Simulation summary

Compound  Space group  Case  Method  Remark  Result
ferroelectric orthorhombic hafnia  -  silicon–silicon complex (Si_Hf–Si_Hf), in its lowest form at each charge  HSE  not checked against measurements  minimum eigenvalue of the elastic dipole tensor P(q = -2), electron chemical potential at the VBM (positive for a defect that expands the host) 11.3 eV; elastic dipole tensor, middle principal component, q = -2, E_F at VBM, positive if the defect expands the lattice 14.7 eV; largest eigenvalue of the defect force-dipole tensor at charge -2, with the Fermi level at the valence band edge (positive when the defect expands the lattice) 16.6 eV
gaseous ZnHPh⁺  -  doublet, cation of: hydrido(phenyl)zinc  ωB97X-D3(BJ)  -  Zn–H distance (center to ligand) 1.517 Å; Zn–C distance (center to ligand) 2.019 Å; angle between the Zn–C and Zn–H bonds 180 °
Au  Fm-3m  interstitial O, most stable site, O next to 4 Au  r²SCAN  -  O Bader charge -0.86 e; O Bader volume 9.5 Å3
wurtzite GaN  P63mc  Pb on Ga's site, charge +1, no free-carrier scattering, 1e20 defects/cm³  PBEsol (partly with r2SCAN force constants) + T-matrix and Boltzmann transport  the same calculation in r2SCAN missed its lab check on dopants that give free carriers; the defect's scattering is probably a little low; from a small supercell, whose images affect the defect strongly  average rate of phonon scattering by defects at 1 THz 0.28 ns⁻¹; average rate of phonon scattering by defects at 1.5 THz 2.2 ns⁻¹; average rate of phonon scattering by defects at 2 THz 15 ns⁻¹; average rate of phonon scattering by defects at 3 THz 200 ns⁻¹; average rate of phonon scattering by defects at 4 THz 46 ns⁻¹; average rate of phonon scattering by defects at 6 THz 39 ns⁻¹
HCl surface species on an WSi2(112) slab (tetragonal, Si-terminated)  -  -  rev-vdW-DF2  this method missed its lab check on binding energies  ΔG_ads (harmonic approximation, 200 °C, 10 Pa) 0.69 eV; ΔG_ads (harmonic approximation, 300 °C, 10 Pa) 0.89 eV; ΔG_ads (harmonic approximation, 400 °C, 10 Pa) 1.08 eV
amorphous indium gallium zinc oxide with an atomic ratio of In:Ga:Zn = 4:2:3  -  O atom (neighbours Zn at 2.00 Å (which has 5 O), In at 2.11 Å (5 O), In at 2.12 Å (5 O), Ga at 2.15 Å (4 O); 2.66 Å from the defect) at an O vacancy holding one H (charge +1; as H on metal; the missing O was bonded to 2 In and 1 Ga; nearest metals Ga at 1.7 Å, In at 2.2 Å, In at 2.3 Å, Zn at 2.7 Å and Zn at 3.5 Å)  HSE06 ΔSCF on r2SCAN geometries  not checked against measurements; a learned potential made the glass; without the cell's charged background, about 0.2 eV higher per unit of positive charge  O 1s XPS binding energy shift vs. the mean over O atoms in the defect-free film 0.20 eV
gas-phase dissociative ionization e⁻ + AlCl2(NMe2) → AlCl2 + NMe2⁺ + 2 e⁻  -  -  PBE0-D3(BJ)//ωB97X-D3(BJ)  not checked against measurements; a ground state's spin is unsure; the ion is taken intact, though it has a lower isomer  thermochemical threshold E_th(0 K) 12.46 eV
reaction Rh(acac)* → Rh* + acac* on Al/Rh-terminated RhAl(110)  -  acac: acetylacetonate  RPBE//rev-vdW-DF2  this method puts whole depositions too far uphill  ΔE_rxn (species adsorbed separately) 0.25 eV